compound	case	functional	remark	¹²C→¹³C isotope shift of the harmonic frequency for the defect's C atom [1/cm]	harmonic isotopic shift on replacing ¹⁶O with ¹⁸O at a site 1.27 Å from the defect's C [1/cm]
ferroelectric orthorhombic hafnium oxide	carbon–magnesium defect pair (C(O)–Mg(Hf)), charge +4, at a 4-fold site of O, C1 symmetry, local vibrational mode: the highest of 4, mainly a stretch of O-C	r2SCAN meta-GGA	its lab check passed, but had no case like this	-41.4	-18.2